Relaxed structures from a DFT study of SiCl2F2 adsorbed on Si-terminated ZrSi2(021) (axes c < a < b)

They can include metastable forms and reference structures, such as a clean host or a free molecule. Learned potentials proposed many of the starting structures, and made any amorphous part.

A slab (Cl2F2Si37Zr18), relaxed in rev-vdW-DF2 with the first 30 atoms held:
59
Lattice="9.9472 0 0 -3.7619 9.2084 0 0 0 27.5" pbc="T T F"
Si 2.498 0.55 6
Si 4.559 3.619 6
Si 6.621 6.689 6
Si 7.399 1.712 6.352
Si -0.487 4.781 6.352
Si 1.575 7.851 6.352
Zr 9.669 0.187 7.045
Zr 1.783 3.256 7.045
Zr 3.845 6.326 7.045
Zr 4.782 1.242 7.301
Zr 6.844 4.311 7.301
Zr -1.041 7.381 7.301
Si -0.833 2.787 7.993
Si 1.229 5.856 7.993
Si 3.291 8.926 7.993
Si 2.007 0.879 8.345
Si 4.068 3.949 8.345
Si 6.13 7.018 8.345
Si 5.917 2.707 9.291
Si -1.969 5.777 9.291
Si 0.093 8.846 9.291
Si 8.756 0.8 9.642
Si 0.871 3.869 9.642
Si 2.932 6.939 9.642
Zr 3.141 2.345 10.335
Zr 5.202 5.414 10.335
Zr -2.683 8.484 10.335
Zr 6.14 0.33 10.591
Zr 8.202 3.4 10.591
Zr 0.316 6.469 10.591
Si 0.515 1.882 11.279
Si 2.576 4.951 11.279
Si 4.637 8.02 11.278
Si 5.392 3.058 11.667
Si -2.493 6.128 11.665
Si -0.43 9.199 11.667
Si 7.221 1.831 12.595
Si -0.664 4.9 12.596
Si 1.398 7.97 12.595
Si 2.261 2.939 13.006
Si 4.321 6.009 12.998
Si -3.569 9.073 12.996
Zr 4.559 1.391 13.649
Zr 6.62 4.461 13.644
Zr -1.265 7.531 13.642
Zr -0.394 2.491 13.867
Zr 1.668 5.562 13.868
Zr 3.729 8.631 13.872
Si 1.808 0.997 14.509
Si 3.882 4.09 14.527
Si 5.937 7.147 14.528
Si 7.028 1.962 14.934
Si -0.859 5.032 14.934
Si 1.201 8.098 14.933
F 4.141 1.648 17.353
Cl 1.596 2.993 18.041
F 2.224 0.099 18.051
Si 2.913 1.494 18.348
Cl 3.614 1.49 20.244

A slab (Cl2F2Si37Zr18), relaxed in rev-vdW-DF2 with the first 30 atoms held:
59
Lattice="9.9472 0 0 -3.7619 9.2084 0 0 0 27.5" pbc="T T F"
Si 2.498 0.55 6
Si 4.559 3.619 6
Si 6.621 6.689 6
Si 7.399 1.712 6.352
Si -0.487 4.781 6.352
Si 1.575 7.851 6.352
Zr 9.669 0.187 7.045
Zr 1.783 3.256 7.045
Zr 3.845 6.326 7.045
Zr 4.782 1.242 7.301
Zr 6.844 4.311 7.301
Zr -1.041 7.381 7.301
Si -0.833 2.787 7.993
Si 1.229 5.856 7.993
Si 3.291 8.926 7.993
Si 2.007 0.879 8.345
Si 4.068 3.949 8.345
Si 6.13 7.018 8.345
Si 5.917 2.707 9.291
Si -1.969 5.777 9.291
Si 0.093 8.846 9.291
Si 8.756 0.8 9.642
Si 0.871 3.869 9.642
Si 2.932 6.939 9.642
Zr 3.141 2.345 10.335
Zr 5.202 5.414 10.335
Zr -2.683 8.484 10.335
Zr 6.14 0.33 10.591
Zr 8.202 3.4 10.591
Zr 0.316 6.469 10.591
Si 0.514 1.882 11.278
Si 2.576 4.951 11.278
Si 4.638 8.021 11.278
Si 5.392 3.06 11.667
Si -2.493 6.128 11.667
Si -0.431 9.198 11.667
Si 7.222 1.83 12.593
Si -0.664 4.901 12.596
Si 1.397 7.97 12.596
Si 2.257 2.934 13.001
Si 4.323 6.01 13.001
Si -3.565 9.076 12.997
Zr 4.561 1.392 13.646
Zr 6.621 4.459 13.646
Zr -1.265 7.531 13.645
Zr -0.394 2.492 13.871
Zr 1.669 5.56 13.868
Zr 3.729 8.63 13.871
Si 1.808 1.001 14.527
Si 3.876 4.078 14.509
Si 5.942 7.155 14.527
Si 7.029 1.96 14.931
Si -0.856 5.031 14.935
Si 1.204 8.098 14.935
Cl 4.2 1.829 17.815
Cl 6.075 4.613 17.824
F 3.133 4.57 18.145
Si 4.405 3.712 18.53
F 4.484 3.653 20.109

A slab (Cl2F2Si37Zr18), relaxed in rev-vdW-DF2 with the first 30 atoms held:
59
Lattice="9.9472 0 0 -3.7619 9.2084 0 0 0 27.5" pbc="T T F"
Si 2.498 0.55 6
Si 4.559 3.619 6
Si 6.621 6.689 6
Si 7.399 1.712 6.352
Si -0.487 4.781 6.352
Si 1.575 7.851 6.352
Zr 9.669 0.187 7.045
Zr 1.783 3.256 7.045
Zr 3.845 6.326 7.045
Zr 4.782 1.242 7.301
Zr 6.844 4.311 7.301
Zr -1.041 7.381 7.301
Si -0.833 2.787 7.993
Si 1.229 5.856 7.993
Si 3.291 8.926 7.993
Si 2.007 0.879 8.345
Si 4.068 3.949 8.345
Si 6.13 7.018 8.345
Si 5.917 2.707 9.291
Si -1.969 5.777 9.291
Si 0.093 8.846 9.291
Si 8.756 0.8 9.642
Si 0.871 3.869 9.642
Si 2.932 6.939 9.642
Zr 3.141 2.345 10.335
Zr 5.202 5.414 10.335
Zr -2.683 8.484 10.335
Zr 6.14 0.33 10.591
Zr 8.202 3.4 10.591
Zr 0.316 6.469 10.591
Si 0.515 1.882 11.278
Si 2.576 4.951 11.279
Si 4.637 8.02 11.278
Si 5.392 3.058 11.667
Si -2.492 6.128 11.665
Si -0.43 9.199 11.667
Si 7.221 1.831 12.594
Si -0.664 4.9 12.595
Si 1.398 7.97 12.595
Si 2.261 2.939 13.006
Si 4.321 6.009 12.998
Si -3.569 9.073 12.996
Zr 4.559 1.391 13.649
Zr 6.62 4.461 13.644
Zr -1.264 7.531 13.642
Zr -0.394 2.491 13.867
Zr 1.668 5.561 13.868
Zr 3.729 8.631 13.872
Si 1.809 0.997 14.508
Si 3.882 4.09 14.527
Si 5.938 7.147 14.528
Si 7.029 1.962 14.934
Si -0.859 5.031 14.934
Si 1.202 8.098 14.933
F 4.173 1.621 17.329
F 2.27 0.052 18.02
Cl 1.629 2.943 18.062
Si 2.955 1.445 18.332
Cl 3.676 1.413 20.22

A slab (Cl2F2Si37Zr18), relaxed in rev-vdW-DF2 with the first 30 atoms held:
59
Lattice="9.9472 0 0 -3.7619 9.2084 0 0 0 27.5" pbc="T T F"
Si 2.498 0.55 6
Si 4.559 3.619 6
Si 6.621 6.689 6
Si 7.399 1.712 6.352
Si -0.487 4.781 6.352
Si 1.575 7.851 6.352
Zr 9.669 0.187 7.045
Zr 1.783 3.256 7.045
Zr 3.845 6.326 7.045
Zr 4.782 1.242 7.301
Zr 6.844 4.311 7.301
Zr -1.041 7.381 7.301
Si -0.833 2.787 7.993
Si 1.229 5.856 7.993
Si 3.291 8.926 7.993
Si 2.007 0.879 8.345
Si 4.068 3.949 8.345
Si 6.13 7.018 8.345
Si 5.917 2.707 9.291
Si -1.969 5.777 9.291
Si 0.093 8.846 9.291
Si 8.756 0.8 9.642
Si 0.871 3.869 9.642
Si 2.932 6.939 9.642
Zr 3.141 2.345 10.335
Zr 5.202 5.414 10.335
Zr -2.683 8.484 10.335
Zr 6.14 0.33 10.591
Zr 8.202 3.4 10.591
Zr 0.316 6.469 10.591
Si 0.515 1.882 11.278
Si 2.576 4.951 11.278
Si 4.638 8.02 11.278
Si 5.392 3.06 11.667
Si -2.493 6.128 11.667
Si -0.43 9.199 11.667
Si 7.222 1.83 12.591
Si -0.664 4.9 12.596
Si 1.398 7.97 12.596
Si 2.258 2.934 13.002
Si 4.323 6.009 13.001
Si -3.564 9.075 12.999
Zr 4.562 1.392 13.647
Zr 6.622 4.459 13.647
Zr -1.264 7.53 13.644
Zr -0.393 2.491 13.87
Zr 1.668 5.561 13.869
Zr 3.73 8.63 13.87
Si 1.811 1.003 14.527
Si 3.873 4.08 14.518
Si 5.942 7.153 14.527
Si 7.034 1.957 14.928
Si -0.858 5.03 14.935
Si 1.204 8.1 14.935
Cl 4.03 1.964 17.837
Cl 5.907 4.749 17.835
F 6.926 2.038 18.399
Si 5.628 2.913 18.639
F 5.422 3.054 20.201

A slab (Cl2F2Si37Zr18), relaxed in rev-vdW-DF2 with the first 30 atoms held:
59
Lattice="9.9472 0 0 -3.7619 9.2084 0 0 0 27.5" pbc="T T F"
Si 2.498 0.55 6
Si 4.559 3.619 6
Si 6.621 6.689 6
Si 7.399 1.712 6.352
Si -0.487 4.781 6.352
Si 1.575 7.851 6.352
Zr 9.669 0.187 7.045
Zr 1.783 3.256 7.045
Zr 3.845 6.326 7.045
Zr 4.782 1.242 7.301
Zr 6.844 4.311 7.301
Zr -1.041 7.381 7.301
Si -0.833 2.787 7.993
Si 1.229 5.856 7.993
Si 3.291 8.926 7.993
Si 2.007 0.879 8.345
Si 4.068 3.949 8.345
Si 6.13 7.018 8.345
Si 5.917 2.707 9.291
Si -1.969 5.777 9.291
Si 0.093 8.846 9.291
Si 8.756 0.8 9.642
Si 0.871 3.869 9.642
Si 2.932 6.939 9.642
Zr 3.141 2.345 10.335
Zr 5.202 5.414 10.335
Zr -2.683 8.484 10.335
Zr 6.14 0.33 10.591
Zr 8.202 3.4 10.591
Zr 0.316 6.469 10.591
Si 0.515 1.882 11.279
Si 2.576 4.951 11.279
Si 4.637 8.02 11.278
Si 5.392 3.058 11.667
Si -2.492 6.128 11.665
Si -0.43 9.199 11.667
Si 7.221 1.831 12.595
Si -0.664 4.9 12.596
Si 1.398 7.97 12.595
Si 2.261 2.939 13.005
Si 4.321 6.009 12.998
Si -3.568 9.073 12.997
Zr 4.559 1.392 13.648
Zr 6.62 4.461 13.644
Zr -1.264 7.531 13.642
Zr -0.394 2.491 13.867
Zr 1.668 5.562 13.868
Zr 3.729 8.631 13.872
Si 1.809 0.998 14.509
Si 3.883 4.09 14.525
Si 5.938 7.147 14.528
Si 7.028 1.963 14.934
Si -0.859 5.031 14.935
Si 1.202 8.098 14.933
F 4.168 1.663 17.341
Cl 1.631 3.025 18.027
F 2.247 0.128 18.058
Si 2.943 1.522 18.342
Cl 3.653 1.531 20.234
